## TiN(111), with a full layer of O in the places of the next N, and H on one O in three, surface O atom (bonded to 3 Ti; accepting an H bond from N; 0.1 Å below the adsorbate-free surface's top heavy atom) beside reacted trimethyl(pyrrolidino)silane (turned into C7H18NSi (with H from the slab, with no bond to the surface)), coverage 1.08 per nm²
r2SCAN+rVV10 results
remark: an idealized termination; other products may be lower
bond length O-Ti: 2.03 Å
hydrogen-bond length from H to its acceptor (accepted from N): 1.50 Å

## hydroxylated anatase TiO2(001) at a terminal OH coverage of 4.7 nm⁻², surface O atom (bonded to Ti, and to In of the adsorbate; accepting an H bond from O; 0.1 Å below the adsorbate-free surface's top heavy atom) beside the adsorbed product of the step O-H* + InMe3 → O-InMe2* + CH4, adsorption density 0.78 nm⁻²
r2SCAN+rVV10 results
remark: the real surface's full reconstruction is left out; the product may have lower forms
bond length O-Ti: 1.74 Å
bond length O-In (to the adsorbate): 2.22 Å
hydrogen-bond length from H to its acceptor (accepted from O): 1.55 Å